CaZnSi2 (space group R-3m, rhombohedral)
functional: HSE06
average Fermi velocity: 7.808 10⁵ m/s

Sc2LaCu (space group P4mm, tetragonal)
functional: r2SCAN
average Fermi velocity: 3.093 10⁵ m/s
spin polarization near the Fermi level: -7.55 %
orientationally averaged unscreened plasma frequency: 3.126 eV
ωp (basal plane): 3.649 eV
ωp ∥ c: 1.640 eV
bulk resistivity × MFP, directional mean: 19.49 10⁻¹⁶ Ω m²

CdAg (space group I41/amd, tetragonal)
functional: MS1
remark: doubtful
average Fermi velocity: 13.15 10⁵ m/s

TiNbRu2 (space group Fm-3m, cubic)
functional: SCAN
average Fermi velocity: 3.150 10⁵ m/s

LaInGaSn (space group Pmmm, orthorhombic)
functional: LDA
remark: doubtful
average Fermi velocity: 5.936 10⁵ m/s

MoAl (space group Fd-3m)
functional: PBEsol
remark: doubtful
average Fermi velocity: 4.558 10⁵ m/s

ZrS (space group P4/nmm, tetragonal), (110) plane strained biaxially by +1.6%, remaining dimensions unchanged
functional: rSCAN
remark: doubtful
average Fermi velocity: 4.685 10⁵ m/s

MgAu2Sn (space group P4/mmm, tetragonal)
functional: MS1
remark: doubtful
average Fermi velocity: 12.02 10⁵ m/s

CaLaZnCu (space group P3m1, trigonal)
functional: LDA
remark: doubtful
average Fermi velocity: 2.437 10⁵ m/s

Hg3Cu (space group I4/mmm, tetragonal)
functional: HSE06
remark: doubtful
average Fermi velocity: 12.24 10⁵ m/s

RhPt2Zn (space group Cmmm, orthorhombic), -4.5% (001) biaxial strain
functional: r²SCAN+SOC
average Fermi velocity: 4.521 10⁵ m/s
strain energy: 75.52 meV/atom
average in-plane stress (tensile positive): -17.16 GPa

CdCuZn2 (space group P4/mmm, tetragonal)
functional: AM05
remark: doubtful
average Fermi velocity: 12.76 10⁵ m/s